DFT results

DFT-r2SCAN gives an H atom (neighbours Zn at 1.62 Å (which has 3 O), Zn at 1.80 Å (4 O); nearest O at 2.51 and 2.73 Å) at interstitial H (charge -1; as H on metal; nearest metals Zn at 1.6 Å, Zn at 1.8 Å, Zn at 3.0 Å, Zn at 3.0 Å and Zn at 3.2 Å) in amorphous Ga-Zn mixed oxide with a molar Ga-to-Zn ratio of 1:5 (remark: such values missed their lab check, which had only other elements; a learned potential made the glass; usually not the lowest form at this charge) a ²H C_Q of 0.061 MHz and a η (EFG) of 0.33.
LAK on r2SCAN geometries gives an H atom (neighbours Zn at 1.62 Å (which has 3 O), Zn at 1.85 Å (4 O); nearest O at 2.64 and 2.67 Å) at an O vacancy with one H 2.8 Å away (charge -1; as H on metal; the missing O was bonded to 3 Ga; the metals nearest to the vacant site are Ga at 1.5 Å, Ga at 1.6 Å, Ga at 2.5 Å, Zn at 3.3 Å and Zn at 3.7 Å) in amorphous Ga-Zn mixed oxide with a molar Ga-to-Zn ratio of 1:2 (remark: such values missed their lab check, which had only other elements; a learned potential made the glass; metals trap two of the electrons, and in HSE06 such forms are almost never as stable as charge +1) a ²H C_Q of 0.049 MHz and a η (EFG) of 0.60.
DFT-r2SCAN predicts that an H atom (of a hydroxyl; nearest O at 1.029 and 1.49 Å; its O has Ga at 1.84 Å (which has 4 O), In at 2.13 Å (6 O)) at interstitial H (charge -1; as a hydroxyl; nearest metals Ga at 2.1 Å, Ga at 2.3 Å, In at 2.4 Å, Zn at 2.7 Å and Zn at 3.2 Å) in a-In–Ga–Zn–O with cation ratio In:Ga:Zn = 2:3:1 (remark: such values missed their lab check, which had only other elements; a learned potential made the glass; the structure isn't a minimum in HSE06; metals trap two of the electrons, and in HSE06 such forms are almost never as stable as charge +1) has a ²H C_Q of 0.132 MHz and a η (EFG) of 0.30.
LAK on r2SCAN geometries predicts that an H atom (of a hydroxyl; nearest O at 0.983 and 1.90 Å; its O has Zn at 1.99 Å (which has 4 O), Ga at 2.04 Å (5 O), Zn at 2.17 Å (4 O)) at an O vacancy holding two H (charge +2; as one H on metal and a hydroxyl; the missing O was bonded to 1 In, 1 Ga and 1 Zn; nearest metals Ga at 2.1 Å, Zn at 2.2 Å, In at 2.7 Å, Ga at 2.8 Å and Zn at 3.1 Å) in a-In–Ga–Zn–O with cation ratio In:Ga:Zn = 1:4:1 (remark: such values missed their lab check, which had only other elements; a learned potential made the glass) has a ²H C_Q of 0.242 MHz and a η (EFG) of 0.03.
HSE06 on r2SCAN geometries predicts that an H atom (of a hydroxyl; nearest O at 0.970 and 2.04 Å; its O has Zn at 1.96 Å (which has 5 O), Zn at 2.08 Å (4 O)) at interstitial H (charge -1; as a hydroxyl; nearest metals Ga at 2.5 Å, Zn at 2.6 Å, Zn at 2.8 Å, Zn at 2.8 Å and Ga at 3.1 Å) in amorphous Ga-Zn mixed oxide with a molar Ga-to-Zn ratio of 1:1 (remark: such values missed their lab check, which had only other elements; a learned potential made the glass; metals trap two of the electrons; includes a lasting rearrangement of the glass) has a ²H C_Q of 0.279 MHz and a η (EFG) of 0.08.
HSE06 on r2SCAN geometries predicts that an H atom (of a hydroxyl; nearest O at 0.985 and 1.78 Å; its O has In at 2.22 Å (which has 6 O), In at 2.25 Å (6 O), In at 2.27 Å (6 O)) at interstitial H (charge +1; as a hydroxyl; nearest metals In at 2.4 Å, In at 2.7 Å, In at 2.8 Å, In at 2.9 Å and In at 3.7 Å) in amorphous In2O3 (remark: such values missed their lab check, which had only other elements; a learned potential made the glass) has a ²H C_Q of 0.238 MHz and a η (EFG) of 0.02.
HSE06 on r2SCAN geometries gives an H atom (neighbours Ga at 1.55 Å (which has 3 O); nearest O at 2.48 and 2.62 Å) at an O vacancy holding two H (charge 0; as two H on metals; the missing O was bonded to 2 Ga and 1 Zn; nearest metals Ga at 1.7 Å, Ga at 1.9 Å, Zn at 2.0 Å, Zn at 3.0 Å and Ga at 3.1 Å) in amorphous Ga-Zn oxide (Ga:Zn = 2:1) (remark: such values missed their lab check, which had only other elements; a learned potential made the glass) a ²H C_Q of 0.076 MHz and a η (EFG) of 0.19.
HSE06 on r2SCAN geometries gives an H atom (of a hydroxyl; nearest O at 0.989 and 1.75 Å; its O has Zn at 2.02 Å (which has 4 O), In at 2.22 Å (6 O), In at 2.28 Å (6 O)) at interstitial H (charge -1; as a hydroxyl; nearest metals Zn at 2.3 Å, Ga at 2.6 Å, In at 2.7 Å, In at 2.7 Å and In at 2.8 Å) in a-In–Ga–Zn–O with cation ratio In:Ga:Zn = 1:2:1 (remark: such values missed their lab check, which had only other elements; a learned potential made the glass; metals trap two of the electrons, and in HSE06 such forms are almost never as stable as charge +1; includes a lasting rearrangement of the glass) a ²H C_Q of 0.220 MHz and a η (EFG) of 0.06.
HSE06 on r2SCAN geometries predicts that an H atom (neighbours Ga at 1.52 Å (which has 3 O); nearest O at 2.60 and 2.65 Å) at an O vacancy holding one H (charge -1; as H on metal; the missing O was bonded to 1 In, 1 Ga and 1 Zn; nearest metals In at 1.7 Å, Ga at 1.8 Å, Ga at 2.7 Å, Ga at 3.1 Å and In at 3.7 Å) in a-In–Ga–Zn–O with cation ratio In:Ga:Zn = 3:2:1 (remark: such values missed their lab check, which had only other elements; a learned potential made the glass; metals trap two of the electrons, and in HSE06 such forms are almost never as stable as charge +1; includes a lasting rearrangement of the glass) has a ²H C_Q of 0.086 MHz and a η (EFG) of 0.02.
LAK on r2SCAN geometries predicts that an H atom (of a hydroxyl; nearest O at 0.973 and 2.10 Å; its O has Zn at 1.97 Å (which has 4 O), Zn at 2.10 Å (3 O), Zn at 2.12 Å (4 O)) at interstitial H (charge -1; as a hydroxyl; nearest metals Zn at 2.6 Å, Zn at 2.7 Å, Zn at 2.9 Å, Ga at 3.0 Å and In at 3.2 Å) in a-In–Ga–Zn–O with cation ratio In:Ga:Zn = 1:3:6 (remark: such values missed their lab check, which had only other elements; a learned potential made the glass; it may ionize in a larger cell; metals trap two of the electrons, and in HSE06 such forms are almost never as stable as charge +1) has a ²H C_Q of 0.275 MHz and a η (EFG) of 0.04.
DFT-r2SCAN gives an H atom (neighbours In at 1.74 Å (which has 5 O); nearest O at 2.53 and 2.55 Å) at interstitial H (charge -1; as H on metal; nearest metals In at 1.7 Å, In at 2.7 Å, In at 2.9 Å, In at 3.3 Å and In at 3.4 Å) in amorphous In-Ga mixed oxide with a molar In-to-Ga ratio of 2:1 (remark: such values missed their lab check, which had only other elements; a learned potential made the glass; usually not the lowest form at this charge; includes a lasting rearrangement of the glass) a ²H C_Q of 0.061 MHz and a η (EFG) of 0.03.
HSE06 on r2SCAN geometries gives an H atom (neighbours In at 1.76 Å (which has 4 O); nearest O at 2.60 and 2.62 Å) at an O vacancy holding two H (charge 0; as two H on metals; the missing O was bonded to 2 In and 2 Zn; nearest metals In at 2.0 Å, Zn at 2.0 Å, Zn at 2.2 Å, In at 2.7 Å and Ga at 3.3 Å) in amorphous InGaZnO4 cooled from the melt at 3 K/ps (remark: such values missed their lab check, which had only other elements; a learned potential made the glass) a ²H C_Q of 0.052 MHz and a η (EFG) of 0.23.